Calculated properties

Task: estimate the HSE06 (relaxed in HSE06) result for Cl_O in amorphous In-Ga oxide (In:Ga = 1:5) (in place of an O atom that was bonded to Ga at 1.87 and 1.89 Å and In at 2.13 Å, Fermi level at the bottom of the conduction band, with 1/2 Cl₂ and 1/2 O₂ as references) (remark: a learned potential made the glass; not checked against measurements; one site in one model; includes a lasting rearrangement of the glass).
Answer: E_f (q = +1) 2.38 eV and E_f (q = -1) 3.01 eV